First-principles data

crystal & symmetry & functional & bulk modulus [GPa] \\
\hline
AuIr₄Ni & P4/mmm & DFT-PBEsol & 296 \\
Fr2KYCl6 & Fm-3m & LDA+SOC & 24 \\
Zr5RuAl4 & P4/mmm & PET-MAD-S 1.6 (machine-learned potential) & 109 \\
InTa₃ & Pm3̄n & PET-OMat-S (machine-learned potential) & 174 \\